Simulation summary

Calculations on the gas-phase dissociative electron attachment e⁻ + Zr(SiH3)(OMe)3 → Zr(SiH3)(OMe)2⁻ + OCH3 with r2SCAN-D4//ωB97X-D3(BJ) (remark: not checked against measurements; a ground state's spin is unsure) yield a thermochemical threshold at 0 K of 4.19 eV.
Calculations on the K + Ta system (two neutral atoms in free space) (lowest state found, referenced to the free atoms) with scalar-relativistic LDA (remark: not checked against measurements; lacks spin-orbit coupling, which matters here) yield a pair interaction energy at an interatomic distance of 1.6 Å of 10.91 eV, a pair interaction energy at an interatomic distance of 1.8 Å of 4.363 eV, a pair interaction energy at an interatomic distance of 2 Å of 1.619 eV, a pair interaction energy at an interatomic distance of 2.2 Å of 0.400 eV, a pair interaction energy at an interatomic distance of 2.4 Å of -0.411 eV and a pair interaction energy at an interatomic distance of 2.6 Å of -0.884 eV.
With HSE06-D3//r2SCAN+rVV10, we obtain for N$_{2}$H$_{4}$ on the fluorinated (001) surface of monoclinic HfO$_{2}$ carrying 7.6 bridging F atoms per nm² (associative (non-dissociative) adsorption at 0.95 nm⁻²) (remark: not checked against measurements; one of several forms of this termination; the surface is metastable, as it has a lower form) an adsorption energy (negative if bound) of -2.03 eV.
With rev-vdW-DF2, we obtain for MoBr3 adsorbed on Mo(110) precovered with 5.3 Br per nm² (1.12 nm² cell) (remark: this method missed its lab check on clean surfaces) an adsorption energy E$_{ads}$ (negative = bound) of -4.16 eV.
With r²SCAN, we obtain for a Ga atom (bonded to 4 O; 3.52 Å from the defect) at an O vacancy holding two H (charge +2; as one H on metal and a hydroxyl; the missing O was bonded to 2 In and 1 Zn; nearest metals In at 2.1 Å, Zn at 2.1 Å, In at 2.2 Å, Ga at 2.9 Å and Zn at 3.4 Å) in InGaZnO$_{4}$ (amorphous, quench rate = 3 K/ps) (remark: not checked against measurements; a learned potential made the glass; without the cell's charged background, about 0.2 eV higher per unit of positive charge; with the core hole its sign may differ) an initial-state gallium 1s core-electron binding energy minus its mean value in the film without defects of 0.04 eV and an initial-state Ga 1s core-level binding energy shift relative to the same atom in the defect-free structure of 0.27 eV.
With transition-state theory on rev-vdW-DF2//r2SCAN+rVV10, we obtain for the reaction N-H* + LaCp3 → N-La(C5H5)2* + CpH (LaCp3 = tris(cyclopentadienyl)lanthanum) on amorphous Si$_{3}$N$_{4}$ with surface densities of 4.3 NH$_{2}$ and 4.3 NH per nm² (in-plane cell area 1.16 nm², pressure of the gas 10 Pa) (remark: this method missed its lab check on sticking probabilities; crowded by its periodic images; its edge-sharing tetrahedra may be unusually reactive; one patch of a glass that a learned potential made; the slab has a lower form) a log10(net TOF / s⁻¹) at 150 °C, without competing reactions of 3.5, a log10(net TOF / s⁻¹) at 250 °C, without competing reactions of 3.2, a log10(net TOF / s⁻¹) at 350 °C, without competing reactions of 2.5 and a log10(net TOF / s⁻¹) at 450 °C, without competing reactions of 2.0.
Calculations on an In atom (bonded to 6 O; 3.67 Å from the defect) at an O vacancy holding one H (charge -1; as H on metal; the missing O was bonded to 2 In, 1 Ga and 1 Zn; nearest metals Ga at 1.9 Å, Zn at 1.9 Å, In at 2.1 Å, In at 2.3 Å and In at 3.7 Å) in amorphous indium gallium zinc oxide with an atomic ratio of In:Ga:Zn = 3:1:2 with r²SCAN (remark: such values missed their lab check, which had only other elements; a learned potential made the glass; metals trap two of the electrons, and in HSE06 such forms are almost never as stable as charge +1) yield a ¹¹⁵In C_Q of 126 MHz and a quadrupolar asymmetry of 0.54.
Calculations on SiCl4 adsorbed on bare Ru(10-10) (coverage 1.09 per nm², intact) with r2SCAN+rVV10 (remark: this method missed its lab check; at best metastable, as a reacted form is lower in r2SCAN+rVV10) yield an adsorption energy (negative if bound) of -3.04 eV.
With ωB97M-V//r2SCAN+rVV10, we obtain for the reaction O-H* + Ru(EtCp)2 → O-Ru(EtCp)* + EtCpH (Ru(EtCp)2 = bis(ethylcyclopentadienyl)ruthenium) at a full inhibitor layer of butyltrihydroxysilane (bound by Si(nBu)(OH)3 + H* → SiC4H11O2* + H2O; 2.8 per nm²), less one molecule per cell, on amorphous SiO$_{2}$ surface with an OH density of 4.1 nm⁻² (cell footprint 1.45 nm²) (remark: not checked against measurements; an unconfirmed saddle; one patch of a glass that a learned potential made; the slab has a lower form) a transition-state energy relative to the separated reactants of 1.25 eV and a ΔE‡ (from the adsorbed state) of 2.39 eV.
With LDA on r2SCAN+rVV10 geometries, we obtain for a free-standing α-Al$_{2}$O$_{3}$(11-20) slab (corundum, R-3c) with 6 cation layers (reference cell for hkl: 4.8 × 4.8 × 13.0 Å, adsorbate loading per face: 4 HF per 36 Å²) (remark: not checked against measurements) a surface energy γ (mean of both faces, relative to the crystal and free HF at 0 K) of -1.57 J/m2, a ΔE vs. bulk α phase (R-3c) + free HF at 0 K of -290.5 meV per cation and a mean HF uptake energy per molecule, relative to the adsorbate-free film (negative if downhill) of -2.205 eV.
Calculations on wurtzite Zn0.67Mg0.33O with uncompensated vacancies on 4.17% of the O sites (stress-free, one quasi-random Zn32Mg16O46 cell) with r²SCAN (remark: not checked against measurements) yield a static dielectric constant perpendicular to c at fixed strain of 7.94 and a static dielectric tensor component ε$_{33}$ at fixed strain of 8.96.
With optB88-vdW//r2SCAN+rVV10, we obtain for MoCl5 adsorbed on a full inhibitor layer of (dimethylamino)trimethylsilane (bound by SiMe3(NMe2) + H* → SiC3H9* + C2H7N; 2.7 per nm²) on amorphous WO$_{3}$, OH coverage 4.1 nm⁻² (native WOx model) (cell footprint 1.46 nm²) (remark: not checked against measurements; one patch of a glass that a learned potential made) an E$_{ads}$ of the molecule (negative = bound) of -0.64 eV.
Calculations on BuOH adsorbed on amorphous Si2N2O with 1.7 NH2, 3.4 OH and 3.4 NH per nm² (coverage 0.85 per nm², intact) with r2SCAN+rVV10 (remark: one small patch, and a learned potential made the glass; the surface is metastable, as it has a lower form) yield a distortion energy of the surface on adsorption of 0.18 eV, an E(adsorbate in adsorbed geometry) − E(relaxed free adsorbate) of 0.05 eV, an interaction energy of adsorbate and substrate frozen in their adsorbed geometries of -1.36 eV and an E$_{c}$^nl contribution to E$_{ads}$ of -0.30 eV.
With HSE06, we obtain for an O vacancy with 2 Al in place of 2 Hf beside it near the interface of monoclinic HfO2(001) on amorphous SiO2 (0.7 Å from interface 1 in m-HfO$_{2}$) (remark: one site in one model; this method missed its lab check) a trap energy above the monoclinic HfO$_{2}$ valence band, +2/0 transition of 1.30 eV and a trap energy above the monoclinic HfO$_{2}$ valence band, 0/-2 transition of 5.30 eV.
With ωB97M-V without VV10//ωB97X-D3(BJ), we obtain for gaseous MoCl4(NEt2) (name: tetrachloro(diethylamido)molybdenum) (remark: not checked against measurements) a static electronic polarizability (α$_{xx}$ + α$_{yy}$ + α$_{zz}$)/3 of 24.7 Å³.
With PBE0-D3(BJ), we obtain for gaseous CdH2 a total dipole moment of 0.00 D, an ε$_{HOMO}$ of -7.82 eV, a calculated HOMO/LUMO gap, ΔE$_{H}$-L of 6.98 eV, a zero-point correction of 29.4 kJ/mol, a standard entropy S° at 298 K of 209 J/(mol K) and a harmonic frequency of the mode with the highest IR intensity of 1820 cm-1.